We ran SevenNet-0 (machine-learned potential) on tetragonal Co4Hf4Si7 (space group I4/mmm) and found that its volume is 13.9 Å³ per atom.